Relaxed structures from a DFT study of interstitial N at the C core of the 90° Shockley partial in SiC (F-43m)

They can include metastable forms and reference structures, such as a clean host or a free molecule. Learned potentials proposed many of the starting structures, and made any amorphous part.

The defect in the perfect supercell (C288NSi288, charge +1, net moment 2 μB), relaxed in r2SCAN:
577
Lattice="16.0065 -15.0911 0 16.0065 15.0911 0 0 0 12.3218" pbc="T T T"
C 16.006 -13.206 0
Si 17.785 -12.576 0
C 12.448 -10.691 0
C 17.784 -10.689 0
Si 14.226 -10.063 0
Si 19.56 -10.061 0.002
C 8.893 -8.173 0
C 14.225 -8.177 0
C 19.56 -8.173 0
Si 10.67 -7.545 0
Si 16.001 -7.548 0
Si 21.331 -7.547 0.006
C 10.671 -5.66 0
C 16 -5.662 0
Si 7.119 -5.028 0
Si 12.447 -5.032 0
Si 17.771 -5.03 0
Si 23.062 -5.013 0.024
C 7.117 -3.142 0
C 12.448 -3.146 0
C 17.778 -3.145 0
Si 3.565 -2.512 0
Si 8.894 -2.516 0
Si 14.225 -2.519 0.001
Si 19.551 -2.51 0.001
Si 24.881 -2.48 0.001
C 3.561 -0.625 0
C 8.893 -0.628 0
C 14.228 -0.634 0
C 19.559 -0.627 0
C 30.233 -0.633 -0.001
Si 0.003 0 0
Si 5.339 0.003 0
Si 10.672 -0.005 0
Si 16.004 -0.002 0
Si 21.334 0.006 -0.001
Si 26.673 0.004 0
C 5.338 1.892 0
C 10.673 1.882 0
C 16.008 1.883 0
C 21.34 1.889 -0.001
C 26.674 1.887 -0.001
Si 7.117 2.516 0.001
Si 12.457 2.496 0.001
Si 17.785 2.516 0
Si 23.116 2.525 -0.001
Si 28.454 2.515 0
C 7.118 4.412 0.001
C 12.459 4.378 0.001
C 17.788 4.401 0
C 23.119 4.407 -0.001
Si 14.236 5.019 0.001
Si 19.566 5.033 0
Si 24.898 5.034 0
C 14.24 6.91 0.001
C 19.568 6.918 0
Si 10.792 7.337 0.005
Si 16.023 7.545 0
Si 21.346 7.549 0
C 11.224 9.072 0.005
C 16.037 9.433 0
C 21.349 9.435 0
Si 12.708 10.045 0.003
Si 17.809 10.063 0
C 17.795 11.95 0
Si 14.239 12.576 -0.001
Si 15.116 -12.578 1.54
C 15.116 -10.692 1.54
C 20.452 -10.688 1.541
Si 11.559 -10.06 1.54
Si 16.892 -10.063 1.541
C 11.559 -8.175 1.54
C 16.892 -8.176 1.54
C 22.228 -8.171 1.539
Si 8.005 -7.543 1.54
Si 13.336 -7.547 1.54
Si 18.665 -7.547 1.542
C 8.006 -5.657 1.54
C 13.336 -5.661 1.54
C 18.663 -5.661 1.538
Si 9.783 -5.03 1.54
Si 15.111 -5.033 1.54
Si 20.429 -5.026 1.548
C 4.452 -3.141 1.541
C 9.782 -3.144 1.54
C 15.114 -3.147 1.54
C 20.444 -3.143 1.539
Si 6.229 -2.513 1.54
Si 11.559 -2.518 1.541
Si 16.888 -2.515 1.541
Si 22.216 -2.51 1.547
Si 27.559 -2.522 1.546
C 0.892 -0.627 1.54
C 6.226 -0.626 1.54
C 11.56 -0.631 1.541
C 16.893 -0.631 1.54
C 22.226 -0.628 1.537
C 27.562 -0.634 1.537
Si 2.671 0.002 1.54
Si 8.004 -0.001 1.54
Si 13.34 -0.008 1.542
Si 18.669 0.002 1.54
Si 24 0.018 1.543
Si 29.343 -0.002 1.54
C 2.668 1.888 1.54
C 8.003 1.888 1.541
C 13.343 1.875 1.543
C 18.673 1.887 1.54
C 24.004 1.897 1.54
C 29.343 1.884 1.54
Si 4.446 2.516 1.541
Si 9.782 2.508 1.54
Si 15.12 2.509 1.542
Si 20.45 2.519 1.54
Si 25.786 2.52 1.54
C 9.785 4.4 1.541
C 15.122 4.396 1.543
C 20.454 4.404 1.54
C 25.787 4.404 1.54
Si 6.222 5.031 1.543
Si 16.901 5.029 1.541
Si 22.231 5.036 1.54
C 16.904 6.915 1.542
C 22.233 6.92 1.54
Si 18.683 7.547 1.541
C 18.689 9.434 1.543
Si 20.464 10.063 1.541
C 15.13 11.947 1.542
Si 16.908 12.58 1.541
Si 24.003 -7.535 1.554
C 23.889 -5.651 1.585
C 25.746 -3.062 1.58
Si 11.586 4.971 1.567
C 11.607 6.829 1.593
Si 13.375 7.526 1.558
C 13.446 9.42 1.591
Si 15.189 10.06 1.568
Si 25.601 -4.913 1.662
C 10.652 9.441 3.045
C 16.005 -13.206 3.08
Si 17.784 -12.577 3.081
C 12.448 -10.69 3.08
C 17.783 -10.691 3.081
Si 14.226 -10.062 3.08
Si 19.559 -10.063 3.081
C 8.893 -8.173 3.08
C 14.225 -8.177 3.08
C 19.556 -8.176 3.081
Si 10.671 -7.545 3.08
Si 16.001 -7.548 3.081
Si 21.328 -7.545 3.085
C 10.671 -5.659 3.08
C 16 -5.662 3.08
C 21.293 -5.657 3.099
Si 7.119 -5.028 3.081
Si 12.447 -5.032 3.08
Si 17.772 -5.031 3.082
Si 23.045 -5.017 3.121
C 7.117 -3.142 3.081
C 12.448 -3.146 3.081
C 17.778 -3.145 3.08
C 23.099 -3.131 3.093
C 28.454 -3.146 3.078
Si 3.564 -2.513 3.081
Si 8.894 -2.515 3.081
Si 14.225 -2.519 3.081
Si 19.551 -2.511 3.082
Si 24.87 -2.463 3.111
C 3.559 -0.626 3.081
C 8.893 -0.628 3.081
C 14.228 -0.634 3.082
C 19.559 -0.628 3.079
C 24.881 -0.595 3.094
C 30.233 -0.631 3.079
Si 0.001 -0.001 3.08
Si 5.337 0.001 3.081
Si 10.671 -0.004 3.081
Si 16.004 -0.003 3.081
Si 21.334 0.005 3.08
Si 26.673 0.006 3.081
C 5.336 1.889 3.081
C 10.673 1.884 3.082
C 16.008 1.883 3.081
C 21.34 1.889 3.079
C 26.675 1.889 3.079
Si 7.114 2.515 3.081
Si 12.459 2.493 3.091
Si 17.785 2.515 3.08
Si 23.116 2.525 3.081
Si 28.455 2.516 3.08
C 7.114 4.405 3.081
C 12.467 4.369 3.102
C 17.788 4.401 3.081
C 23.119 4.408 3.08
Si 8.893 5.029 3.081
Si 14.241 5.017 3.09
Si 19.566 5.032 3.08
Si 24.898 5.034 3.08
C 8.89 6.921 3.079
C 14.249 6.904 3.095
C 19.569 6.918 3.081
Si 10.672 7.537 3.07
Si 16.026 7.541 3.09
Si 21.347 7.549 3.08
C 16.047 9.428 3.102
C 21.349 9.435 3.082
Si 12.459 10.063 3.066
Si 17.812 10.061 3.091
C 17.793 11.948 3.082
Si 14.232 12.575 3.079
Si 15.116 -12.578 4.62
C 15.115 -10.692 4.621
C 20.451 -10.688 4.621
Si 11.559 -10.06 4.62
Si 16.892 -10.063 4.621
C 11.559 -8.175 4.621
C 16.89 -8.177 4.621
C 22.227 -8.171 4.621
Si 8.006 -7.543 4.62
Si 13.336 -7.547 4.621
Si 18.663 -7.547 4.622
Si 24.003 -7.543 4.622
C 8.007 -5.657 4.62
C 13.335 -5.662 4.62
C 18.653 -5.66 4.627
C 23.995 -5.654 4.626
Si 9.784 -5.03 4.621
Si 15.11 -5.034 4.62
Si 20.418 -5.025 4.632
Si 25.779 -5.023 4.62
C 4.451 -3.142 4.622
C 9.783 -3.143 4.621
C 15.114 -3.149 4.62
C 20.437 -3.14 4.625
C 25.778 -3.136 4.621
Si 6.229 -2.513 4.621
Si 11.56 -2.517 4.621
Si 16.888 -2.516 4.62
Si 22.209 -2.5 4.627
Si 27.564 -2.513 4.619
C 0.889 -0.63 4.62
C 6.226 -0.626 4.621
C 11.561 -0.63 4.622
C 16.893 -0.632 4.62
C 22.221 -0.618 4.624
C 27.562 -0.629 4.619
Si 2.669 0 4.621
Si 8.004 0.001 4.621
Si 13.341 -0.009 4.624
Si 18.668 0.002 4.62
Si 23.996 0.024 4.628
Si 29.344 0 4.62
C 2.667 1.887 4.621
C 8.004 1.889 4.621
C 13.345 1.873 4.628
C 18.674 1.886 4.62
C 24.002 1.902 4.624
C 29.343 1.885 4.62
Si 4.445 2.515 4.621
Si 9.783 2.514 4.621
Si 15.122 2.508 4.624
Si 20.451 2.519 4.619
Si 25.785 2.521 4.62
C 9.783 4.405 4.621
C 15.126 4.394 4.627
C 20.455 4.403 4.619
C 25.787 4.404 4.62
Si 6.222 5.03 4.621
Si 11.566 5.026 4.622
Si 16.904 5.026 4.624
Si 22.232 5.037 4.62
C 11.56 6.921 4.619
C 16.908 6.912 4.627
C 22.235 6.921 4.62
Si 13.345 7.542 4.622
Si 18.685 7.545 4.624
C 13.334 9.43 4.618
C 18.691 9.432 4.628
Si 15.124 10.058 4.622
Si 20.465 10.063 4.624
C 15.118 11.945 4.62
Si 16.9 12.575 4.62
C 16.005 -13.206 6.161
Si 17.784 -12.577 6.161
C 12.448 -10.691 6.161
C 17.783 -10.69 6.161
Si 14.226 -10.063 6.161
Si 19.56 -10.062 6.16
C 8.893 -8.172 6.161
C 14.225 -8.177 6.161
C 19.558 -8.174 6.161
Si 10.671 -7.545 6.161
Si 16 -7.548 6.161
Si 21.332 -7.544 6.159
C 10.671 -5.659 6.161
C 15.995 -5.662 6.163
C 21.328 -5.655 6.163
Si 7.122 -5.028 6.161
Si 12.447 -5.032 6.161
Si 17.765 -5.03 6.162
Si 23.102 -5.02 6.16
C 7.118 -3.141 6.161
C 12.448 -3.146 6.161
C 17.774 -3.144 6.162
C 23.108 -3.137 6.161
C 28.453 -3.145 6.16
Si 3.561 -2.514 6.161
Si 8.895 -2.514 6.161
Si 14.226 -2.521 6.161
Si 19.546 -2.508 6.16
Si 24.888 -2.503 6.156
C 3.558 -0.628 6.161
C 8.894 -0.626 6.161
C 14.23 -0.638 6.161
C 19.555 -0.625 6.161
C 24.89 -0.619 6.159
C 30.233 -0.631 6.16
Si 0 -0.001 6.16
Si 5.337 0.001 6.161
Si 10.672 0 6.162
Si 16.006 -0.005 6.161
Si 21.33 0.01 6.16
Si 26.673 0.004 6.159
C 5.336 1.889 6.161
C 10.672 1.889 6.162
C 16.011 1.88 6.161
C 21.338 1.893 6.161
C 26.674 1.888 6.16
Si 7.114 2.515 6.161
Si 12.454 2.51 6.162
Si 17.787 2.513 6.161
Si 23.113 2.532 6.16
Si 28.454 2.515 6.16
C 7.114 4.405 6.161
C 12.453 4.401 6.162
C 17.792 4.398 6.161
C 23.118 4.412 6.16
Si 8.892 5.031 6.161
Si 14.235 5.026 6.162
Si 19.569 5.031 6.161
Si 24.898 5.035 6.16
C 8.89 6.923 6.163
C 14.232 6.915 6.162
C 19.573 6.916 6.161
Si 10.673 7.545 6.161
Si 16.014 7.542 6.162
Si 21.349 7.549 6.161
C 10.664 9.435 6.16
C 16.008 9.429 6.162
C 21.354 9.434 6.161
Si 12.451 10.061 6.16
Si 17.793 10.06 6.161
C 17.787 11.946 6.161
Si 14.229 12.575 6.16
Si 15.116 -12.577 7.701
C 15.116 -10.691 7.701
C 20.452 -10.688 7.701
Si 11.559 -10.06 7.701
Si 16.893 -10.063 7.701
C 11.559 -8.175 7.701
C 16.892 -8.176 7.702
C 22.227 -8.171 7.701
Si 8.006 -7.543 7.701
Si 13.335 -7.547 7.701
Si 18.665 -7.546 7.7
Si 24.001 -7.545 7.696
C 8.008 -5.657 7.701
C 13.334 -5.662 7.702
C 18.659 -5.66 7.7
C 23.996 -5.654 7.714
Si 9.784 -5.03 7.701
Si 15.108 -5.033 7.702
Si 20.423 -5.024 7.69
Si 25.78 -5.019 7.692
C 4.451 -3.141 7.7
C 9.783 -3.143 7.701
C 15.113 -3.149 7.702
C 20.438 -3.14 7.699
C 25.777 -3.134 7.694
Si 6.229 -2.513 7.701
Si 11.56 -2.517 7.701
Si 16.886 -2.515 7.702
Si 22.209 -2.503 7.69
Si 27.565 -2.512 7.698
C 0.889 -0.63 7.701
C 6.227 -0.625 7.701
C 11.561 -0.631 7.701
C 16.893 -0.631 7.702
C 22.222 -0.622 7.699
C 27.562 -0.628 7.701
Si 2.669 0 7.701
Si 8.005 0.001 7.701
Si 13.341 -0.009 7.698
Si 18.667 0.003 7.702
Si 23.996 0.025 7.689
Si 29.345 0 7.7
C 2.667 1.887 7.701
C 8.004 1.891 7.702
C 13.345 1.874 7.696
C 18.674 1.887 7.702
C 24.002 1.902 7.696
C 29.343 1.885 7.701
Si 4.445 2.515 7.701
Si 9.783 2.516 7.703
Si 15.122 2.508 7.699
Si 20.45 2.52 7.702
Si 25.785 2.521 7.699
C 9.782 4.41 7.705
C 15.127 4.393 7.697
C 20.455 4.404 7.702
C 25.787 4.404 7.701
Si 6.222 5.029 7.7
Si 11.567 5.026 7.702
Si 16.904 5.026 7.698
Si 22.232 5.038 7.701
C 11.559 6.922 7.706
C 16.908 6.912 7.696
C 22.235 6.921 7.702
Si 13.345 7.542 7.702
Si 18.686 7.545 7.698
C 13.329 9.43 7.708
C 18.691 9.432 7.694
Si 15.123 10.059 7.702
Si 20.465 10.063 7.698
C 15.117 11.944 7.701
Si 16.9 12.575 7.701
C 16.006 -13.206 9.241
Si 17.785 -12.576 9.241
C 12.448 -10.691 9.241
C 17.784 -10.69 9.242
Si 14.226 -10.062 9.241
Si 19.56 -10.061 9.241
C 8.893 -8.173 9.242
C 14.225 -8.177 9.242
C 19.56 -8.173 9.243
Si 10.671 -7.545 9.242
Si 16.001 -7.548 9.242
Si 21.33 -7.546 9.235
C 10.671 -5.66 9.242
C 15.999 -5.662 9.242
C 21.311 -5.657 9.236
Si 7.119 -5.028 9.241
Si 12.447 -5.032 9.242
Si 17.77 -5.03 9.24
Si 23.042 -5.009 9.187
C 7.117 -3.142 9.241
C 12.448 -3.146 9.242
C 17.777 -3.145 9.242
C 23.104 -3.142 9.236
C 28.452 -3.146 9.241
Si 3.564 -2.512 9.24
Si 8.894 -2.515 9.241
Si 14.225 -2.519 9.242
Si 19.549 -2.509 9.239
Si 24.871 -2.456 9.199
C 3.56 -0.625 9.241
C 8.893 -0.628 9.241
C 14.228 -0.634 9.241
C 19.558 -0.626 9.241
C 24.88 -0.593 9.224
C 30.232 -0.632 9.242
Si 0.001 -0.001 9.241
Si 5.338 0.002 9.241
Si 10.672 -0.004 9.241
Si 16.004 -0.003 9.242
Si 21.333 0.008 9.24
Si 26.673 0.006 9.239
C 5.337 1.891 9.242
C 10.673 1.884 9.241
C 16.008 1.883 9.241
C 21.339 1.89 9.241
C 26.675 1.889 9.241
Si 7.115 2.515 9.242
Si 12.459 2.494 9.233
Si 17.785 2.515 9.242
Si 23.116 2.526 9.239
Si 28.455 2.515 9.241
C 7.115 4.409 9.243
C 12.467 4.37 9.223
C 17.789 4.401 9.241
C 23.119 4.408 9.241
Si 8.892 5.029 9.246
Si 14.242 5.017 9.234
Si 19.566 5.032 9.241
Si 24.898 5.034 9.241
C 8.886 6.939 9.25
C 14.249 6.904 9.228
C 19.569 6.918 9.241
Si 16.027 7.541 9.233
Si 21.347 7.549 9.241
C 16.047 9.428 9.22
C 21.349 9.435 9.24
Si 17.812 10.061 9.231
C 17.793 11.948 9.239
Si 14.233 12.575 9.242
Si 10.676 7.536 9.255
C 10.633 9.44 9.275
Si 12.457 10.066 9.259
N 23.888 -5.635 10.711
Si 25.609 -4.905 10.652
C 25.73 -3.065 10.729
C 11.605 6.833 10.734
C 13.442 9.421 10.732
Si 15.115 -12.578 10.781
C 15.115 -10.692 10.782
C 20.457 -10.68 10.782
Si 11.559 -10.06 10.781
Si 16.892 -10.063 10.782
C 11.559 -8.175 10.782
C 16.892 -8.176 10.782
C 22.24 -8.149 10.785
Si 8.005 -7.543 10.781
Si 13.336 -7.547 10.782
Si 18.665 -7.546 10.782
C 8.006 -5.657 10.782
C 13.335 -5.661 10.782
C 18.66 -5.66 10.78
Si 9.782 -5.03 10.782
Si 15.11 -5.033 10.782
Si 20.422 -5.022 10.777
C 4.452 -3.141 10.781
C 9.782 -3.144 10.782
C 15.114 -3.147 10.782
C 20.441 -3.141 10.78
Si 6.229 -2.513 10.781
Si 11.559 -2.518 10.782
Si 16.888 -2.515 10.782
Si 22.211 -2.503 10.775
Si 27.559 -2.526 10.774
C 0.893 -0.626 10.781
C 6.227 -0.626 10.782
C 11.561 -0.631 10.781
C 16.893 -0.63 10.782
C 22.225 -0.625 10.779
C 27.558 -0.638 10.783
Si 2.672 0.003 10.781
Si 8.004 -0.001 10.782
Si 13.34 -0.008 10.781
Si 18.668 0.003 10.782
Si 23.999 0.019 10.777
Si 29.342 -0.003 10.781
C 2.67 1.891 10.782
C 8.004 1.888 10.782
C 13.343 1.875 10.78
C 18.673 1.887 10.782
C 24.004 1.897 10.78
C 29.342 1.882 10.781
Si 4.449 2.518 10.782
Si 9.783 2.507 10.782
Si 15.12 2.509 10.781
Si 20.45 2.519 10.781
Si 25.786 2.52 10.781
C 9.786 4.399 10.78
C 15.123 4.396 10.78
C 20.454 4.404 10.782
C 25.787 4.404 10.781
Si 6.228 5.034 10.782
Si 11.586 4.973 10.757
Si 16.901 5.029 10.781
Si 22.231 5.036 10.781
C 16.905 6.915 10.78
C 22.233 6.92 10.781
Si 8.004 7.54 10.777
Si 13.375 7.527 10.766
Si 18.684 7.547 10.781
C 18.689 9.434 10.778
Si 15.188 10.06 10.754
Si 20.464 10.064 10.78
C 15.13 11.947 10.779
Si 16.908 12.58 10.781
C 21.323 -5.658 12.309
C 26.039 -5.331 12.305
C 23.115 -3.151 12.308
C 28.453 -3.175 12.321
C 24.885 -0.608 12.319
Si 8.897 5.028 12.32
C 8.923 6.961 12.318
